First-principles data

Neutral hydrogen in an interstitial position in GaAl₅N₆ [Cm] (36-atom supercell) was studied in PBEsol, where its net spin magnetization integrated over the cell equals 0.926 μ_B and its largest local spin magnetic moment μ_spin equals 0.591 μ_B.

The (11-20) surface of GaP [R-3m] (7.8 Å film) was studied in PBE0@PBE, where its IP equals 5.8 eV. In experiments on GaP (F-43m), the ionisation energy is 5.83 eV (photothreshold).

Within PBEsol, the (11-20) surface of Al3P2As [P3m1] (3.9 Å film) is found to have an IP of 5.9 eV.

TiSnSi₈C₁₀ [Pm] was studied in LDA, where its mass per unit volume equals 3.889 g/cm^3, its mean NN distance equals 1.893 Å, its unit-cell edge length a equals 5.369 Å, its lattice constant b equals 3.125 Å, its c equals 13.13 Å and its lattice angle β of the conventional cell equals 97.58 degrees.

Ta₃Nb₃As₂P₄ [Cm] was studied in MACE-MPA-0 (machine-learned potential), where its E_form equals -0.8 eV atom⁻¹.

RbAlHf2SO5 [Pmmm] was studied in SevenNet-l3i5+D3(BJ) (machine-learned potential) (remark: doubtful: the cell and its end members may not have kept one structure), where its ΔE_mix vs. P4/mmm RbAlHf₂O₆ and P4/mmm RbAlHf₂S₆ equals 143.1 meV/atom.

A neutral vacancy on the titanium sublattice (site 2 of 2) in ordered Zr₀.₂Ti₀.₈N [C2/m] (30-atom supercell) was studied in r2SCAN, where its mean density of states in a window of roughly ±0.4 eV centred on EF equals 0.322 states/eV per atom.

Within WC, the (010) surface of diaspore (HAlO2) [Pnma] (4.3 Å film) is found to have an electron affinity (EA) of 4.6 eV.